Computed values

α-cristobalite SiO2(101) with 4.9 NH2 per nm², band of the rock of NH2 bonded to Si (mixed with the motion of the slab's own bonds; 7 modes per cell) at the reacting site before the step N-H* + HfCl4 → N-HfCl3* + HCl, 1.6 nm² cell by DFT (PBEsol) (remark: such values missed their lab check in r2SCAN+rVV10; one of several forms of this termination) -> harmonic band position averaged over modes with intensities as weights 915 cm⁻¹